Formula  Functional  Remark  Result
monoclinic Pt5Se4 (001) grown on tetragonal CsAgO (101)  r2SCAN+rVV10  this method failed a lab check: work of separation  work of separation 0.49 J m⁻²
cubic SrZrO3 (110) grown on cubic ZnSe (110)  r2SCAN+rVV10  -  work of separation 1.13 J m⁻²; shortest nearest-neighbour distance across the interface 1.93 Å; potential step due to the interface dipole -0.84 eV